{"formula": "the reaction SiClI* → SiI* + Cl* on Si/Ti-terminated C54-TiSi2(131) (axes a < b < c)", "xc": "r2SCAN+rVV10//rev-vdW-DF2", "remark": "the same calculation in rev-vdW-DF2 missed its lab check; no saddle was found on the path", "energy of the proposed path's top above the adsorbed reactant [eV]": 0.00}
{"formula": "Al(CH3CH(CH2)CH3)Cl2(ad) dissociation to AlCl2(ad) + CH3CH(CH2)CH3(ad) over NiAl(100) (Al termination)", "xc": "RPBE//rev-vdW-DF2", "remark": "the barrier may be far too high, as the top wasn't joined to the reactant; no saddle, as the path falls straight to the products", "energy of the proposed path's top above the adsorbed reactant [eV]": 0.62, "energy of the proposed path's top relative to the gas-phase reactant [eV]": -0.97}
{"formula": "loss of one I atom from adsorbed SiH2I to the Si/Ti-terminated Ti5Si3(0001) surface, leaving SiH2* and I*", "xc": "rev-vdW-DF2", "remark": "this method missed its lab check; the program warned about an electronic state; a lower path, on which other bonds change too, may exist; a much lower path may exist; no saddle was found on the path", "energy of the proposed path's top above the adsorbed reactant [eV]": 1.06}
{"formula": "the reaction Ir(cyclo[CCH2CH2CHCHCH2CH2CH])* → Ir* + cyclo[CCH2CH2CHCHCH2CH2CH]* on Ir(211) precovered with 3.7 O per nm²", "case": "1.09 nm² cell", "xc": "RPBE//rev-vdW-DF2", "remark": "no saddle, and the path may rise further", "energy of the proposed path's top above the adsorbed reactant [eV]": 3.04, "energy of the proposed path's top above the separately adsorbed products [eV]": 1.68}
{"formula": "the reaction MoCp2Cl2* → MoCp2Cl* + Cl* on Mo(110) precovered with 6.8 Cl per nm²", "case": "1.75 nm² cell", "xc": "optB88-vdW//rev-vdW-DF2", "remark": "the same calculation in rev-vdW-DF2 missed its lab check on clean surfaces' barriers; an adsorbed state may be short-lived; no saddle, as the path falls straight to the products", "energy of the proposed path's top above the adsorbed reactant [eV]": 0.22}
{"formula": "reaction Ru(chd)(CO)3* → Ru(cyclo[CH2CHCHCHCHCH])(CO)3* + H* on Al-terminated RuAl(100) precovered with 4.3 C2H5 per nm²", "case": "1.61 nm² cell, chd: 1,3-cyclohexadiene", "xc": "optB88-vdW//rev-vdW-DF2", "remark": "the same calculation in rev-vdW-DF2 missed its lab check on clean surfaces' barriers; the barrier may be too high, as the path starts above the reactants' lowest state; no saddle was found on the path", "energy of the proposed path's top above the adsorbed reactant [eV]": 2.06, "energy of the proposed path's top relative to the gas-phase reactant [eV]": 1.15}
{"formula": "dissociation of adsorbed ZnI into adsorbed Zn and I on Cu(111)", "xc": "RPBE//rev-vdW-DF2", "remark": "an adsorbate has partly split; no saddle was found on the path", "energy of the proposed path's top above the adsorbed reactant [eV]": 0.00}
{"formula": "MoO2Br2* → MoO2Br* + Br* on Si-terminated tetragonal MoSi2(112) with 6.5 Br/nm² preadsorbed", "case": "supercell area of 1.24 nm²", "xc": "r2SCAN+rVV10//rev-vdW-DF2", "remark": "the same calculation in rev-vdW-DF2 missed its lab check on clean surfaces' barriers; the surface itself rearranges; it may split as it lands; the layer has a lower arrangement that the search missed; no saddle, and the path may rise further", "energy of the proposed path's top above the adsorbed reactant [eV]": 0.85}
{"formula": "reaction Ni(dmap)* → Ni* + dmap* on Ni(111)", "case": "dmap: 1-dimethylamino-2-propoxide", "xc": "r2SCAN+rVV10//rev-vdW-DF2", "remark": "the same calculation in rev-vdW-DF2 missed its lab check; no saddle, as the path falls straight to the products", "energy of the proposed path's top above the adsorbed reactant [eV]": 0.36}
{"formula": "the reaction Ru(CH3C(O)CHC(CH2)O)(acac)(CO)2* → Ru(acac)(CO)2* + CH3C(O)CHC(CH2)O* on Ru(0001)", "case": "acac: acetylacetonate", "xc": "rev-vdW-DF2", "remark": "this method missed its lab check; the barrier may be far too high, as the top wasn't joined to the reactant; no saddle, as the path falls straight to the products", "energy of the proposed path's top above the adsorbed reactant [eV]": 0.51}
{"formula": "the reaction Al(CH3)2Cl* → Al(CH3)2* + Cl* on Al/Ir-terminated IrAl(110) precovered with 7.8 Cl per nm²", "case": "1.02 nm² cell", "xc": "rev-vdW-DF2", "remark": "this method missed its lab check on clean surfaces' barriers; the surface itself rearranges; the layer rearranges into a higher form than its reference, and a lower one may exist; an adsorbed state may be short-lived; it may split as it lands; no saddle was found on the path; the reactant is unbound in this method, so this means little", "energy of the proposed path's top above the adsorbed reactant [eV]": 0.89}
{"formula": "Al(C2H5)Cl2(ads) → AlCl2(ads) + C2H5(ads) on Al-terminated ZrAl3-type ZrAl3(110)", "xc": "RPBE//rev-vdW-DF2", "remark": "no saddle was found on the path", "energy of the proposed path's top above the adsorbed reactant [eV]": 0.40, "energy of the proposed path's top relative to the gas-phase reactant [eV]": -0.64}